Calculated properties

crystal & symmetry & case & theory & remark & result \\
\hline
amorphous HfO2 with 6.7 OH per nm², then modified (added HCl: 0.8 per nm²) & - & recoil ejection of Cl from the surface, T = 0 K, cell area A = 1.19 nm², E_recoil = 6.928 eV, outward and ⊥ surface, Cl bound to 1 surface Hf, height −1.27 Å relative to the topmost atom, single trajectory & r2SCAN molecular dynamics & a learned potential made the glass & force on Cl at 8.7 fs (positive back toward the surface) 1.22 eV/Å; force on Cl at 17.7 fs (positive back toward the surface) 1.29 eV/Å; force on Cl at 26.7 fs (positive back toward the surface) 1.10 eV/Å; force on Cl at 35.7 fs (positive back toward the surface) 0.94 eV/Å; force on Cl at 46.2 fs (positive back toward the surface) 0.84 eV/Å; force on Cl at 56.7 fs (positive back toward the surface) 0.75 eV/Å \\
quartz-type GeO2 & - & Ge-site Ti, charge +1, spin 1/2, about C1 symmetry, nucleus: Ge with 4 O at 1.71 to 1.85 Å, 1.85 Å from the atom with the most spin & HSE06 & a lower, rearranged state exists; the isotropic part lacks core polarization & ⁷³Ge hyperfine principal value A1 (ordered by increasing magnitude) 11.1 MHz; ⁷³Ge A-tensor principal component (second largest in magnitude) 11.5 MHz; largest-magnitude principal value of the ⁷³Ge hyperfine tensor 12.4 MHz \\
amorphous gallium-zinc oxide (1:5 Ga:Zn) & - & O atom (neighbours Zn at 1.97 Å (which has 4 O), Zn at 2.00 Å (3 O), Zn at 2.06 Å (4 O), Zn at 2.16 Å (4 O); 1.76 Å from the defect) at an O vacancy holding one H (charge -1; as H on metal; the missing O was bonded to 1 Ga and 3 Zn; nearest metals Ga at 1.7 Å, Zn at 1.8 Å, Zn at 2.3 Å, Zn at 2.6 Å and Zn at 3.1 Å) & r2SCAN ΔSCF & not checked against measurements; a learned potential made the glass; it may ionize in a larger cell; metals trap two of the electrons, and in HSE06 such forms are almost never as stable as charge +1; without the cell's charged background, about 0.2 eV higher per unit of positive charge & ΔBE(O 1s) relative to the O mean in the defect-free film -0.88 eV \\
wurtzite GaN & P63mc, #186 & N vacancy defect paired with Ga-site Zn, charge +1, spin 1/2, about Cs symmetry, nucleus: Ga with 4 N at 1.93 to 1.98 Å, 3.08 Å from the atom with the most spin, mean of 2 alike & HSE06 & this charge is never the stable one & nuclear quadrupole coupling constant (NQCC) of gallium-69 11.1 MHz; η 0.48; Voronoi spin population of the atom 0.004 electrons; s-projected spin magnetization within the atom's PAW sphere 0.002 electrons; atomic p spin population ρp (PAW sphere) 0.002 electrons; d-orbital spin population in the atom's PAW sphere 0.001 electrons \\
MgZnO2 & Pmc21 & Ta on Zn's site, an ordered alloy & r2SCAN with HSE06 band edges & a lower state may be missing; an unsure finite-size correction & ZPL for capture of a valence-band hole (initial charge state +1) 3.00 eV; Franck–Condon relaxation energy on hole trapping by the +1 charge state 0.66 eV; mean energy of the phonons coupled to hole capture by a centre of charge +1 53 meV; classical activation barrier to radiationless hole capture at a centre of charge +1 2.05 eV; emission FWHM at 300 K for hole capture in charge state +1 0.50 eV \\
amorphous gallium-zinc oxide (5:1 Ga:Zn) & - & Ga atom (neighbours O at 1.87, 1.89 and 1.92 Å; H at 1.81 Å; nearest metal Ga at 2.62 Å; 1.58 Å from the defect) at an O vacancy holding one H (charge 0; as H on metal; the missing O was bonded to 2 Ga and 1 Zn; nearest metals Ga at 1.6 Å, Ga at 1.9 Å, Zn at 2.3 Å, Ga at 3.0 Å and Ga at 3.3 Å) & LAK on r2SCAN geometries & not checked against measurements; a learned potential made the glass; the isotropic part lacks core polarization; this form is never the stable one in HSE06 & Fermi contact term of the ⁶⁹Ga nucleus 506 MHz; ⁶⁹Ga hyperfine tensor principal component with the smallest absolute value 460 MHz; intermediate-magnitude principal value of the ⁶⁹Ga hyperfine tensor 471 MHz; ⁶⁹Ga hyperfine principal value (largest in magnitude) 585 MHz \\
InN:Se (P6₃mc) with [Se] = 8.9×10²⁰ cm⁻³ (2.78% of N sites) & - & neutral dopants in a periodic supercell, undoped r2SCAN lattice parameters, without SOC & HSE06 on r2SCAN geometries & this method missed its lab check & optical effective mass for E ∥ c (pure host, rigid bands, equal electron count) 0.361 m_e; free-carrier optical mass for light polarized perpendicular to c (rigid-band host, equal electron concentration) 0.396 m_e \\
Si dangling bond with three N back-bonds plus an added H atom near the interface between Si3N4 and GaN(1-100) & - & 5.0 angstroms inside the Si3N4 (amorphous) from interface 2 & HSE06 & one site in one model; shallow levels aren't counted; a lower structure may be missing; a form with H as a separate proton is probably lower & charge state stable throughout the band gap of GaN 0.00 e \\